| Compound | Symmetry | System | Theory | Remark | Result |
|---|---|---|---|---|---|
| Hf2Zr3TiN6 | C2/m | vanadium dopant on a Hf site, 1/6 substitution | PBEsol | doubtful | net magnetic moment of the simulation cell (spin only) 0.611 μB |
| Na2TlInS4 | P2/m | Hg dopant on a Tl site (Hg_{Tl}), 1/4 substitution | r2SCAN | - | net magnetic moment of the simulation cell (spin only) 1 μB; maximum local spin moment 0.168 μB |
| Ca2TiPd3Sb4 | C222 | P dopant on a Sb site (P_{Sb}) (site 1 of 3), 1/12 substitution | AM05 | doubtful | net magnetic moment of the simulation cell (spin only) 0.033 μB; maximum local spin moment 0.010 μB |
| ordered MoS0.5Te1.5 | P3m1 | neutral Te vacancy (V_{Te}) (site 4 of 6), periodic cell with 36 atoms | LDA | - | net magnetic moment of the simulation cell (spin only) 0.000 μB; maximum local spin moment 0.000 μB |
| wurtzite MgTe | - | Rh dopant on a Mg site (Rh_{Mg}), 1/18 substitution | LDA | - | net magnetic moment of the simulation cell (spin only) 3 μB; maximum local spin moment 1.518 μB |
| AgNCO | P21/m | As dopant on an O site (As_{O}), 1/8 substitution | LDA | - | net magnetic moment of the simulation cell (spin only) 0.901 μB; maximum local spin moment 0.342 μB |
| Cd2HgZn3S6 | P3m1 | In dopant on a Zn site (In_{Zn}) (site 1 of 3), 1/12 substitution | HSE06 | doubtful | net magnetic moment of the simulation cell (spin only) 0.000 μB; maximum local spin moment 0.000 μB |
| Nb3Al5 | P4/mmm | Fe dopant on an Al site (Fe_{Al}) (next to 6 Al and 6 Nb), 1/20 substitution | PBEsol | doubtful | net magnetic moment of the simulation cell (spin only) 1.376 μB |
| Cd5ZnS5Te | P3m1 | Ga dopant on a Cd site (Ga_{Cd}) (site 1 of 5), 1/20 substitution | r2SCAN+D4 | doubtful: the moment doesn't fit the electron count, so bands are partly filled on this k-mesh | net magnetic moment of the simulation cell (spin only) 0.527 μB; maximum local spin moment 0.069 μB |
| SrCu2O2 | I41/amd | Ir dopant on a Sr site (Ir_{Sr}), doped with 25% iridium | r2SCAN | - | net magnetic moment of the simulation cell (spin only) 3 μB |
| graphite (C) | P63/mmc | Al substituting for C (site 1 of 2), 1 in 48 | LDA | doubtful | net magnetic moment of the simulation cell (spin only) 0.004 μB; maximum local spin moment 0.000 μB |
| ZrTiGe2O8 | Cmm2 | B substituting for Ge (site 1 of 2), 1 in 4 | BEEF-vdW | doubtful | net magnetic moment of the simulation cell (spin only) 0.352 μB; maximum local spin moment 0.079 μB |
| Rb2VAs2 | Ibam | Bi dopant on a vanadium site (Bi_{V}), 1/6 substitution | LDA | - | net magnetic moment of the simulation cell (spin only) 4 μB; maximum local spin moment 1.514 μB |
| BaOsCoO6 | P312 | neutral Co interstitial, 27-atom cell | PBEsol | - | net magnetic moment of the simulation cell (spin only) 0.000 μB; maximum local spin moment 0.000 μB |
| Ga2Al4As3Sb3 | Pm | neutral As vacancy (site 2 of 3), 24-atom cell | PBEsol | doubtful | net magnetic moment of the simulation cell (spin only) 0.235 μB; maximum local spin moment 0.019 μB |
| Cs2Te3 | Immm | Sb dopant on a Te site (Sb_{Te}) (4-fold site), 1/21 substitution | r2SCAN | - | net magnetic moment of the simulation cell (spin only) 1 μB; maximum local spin moment 0.372 μB |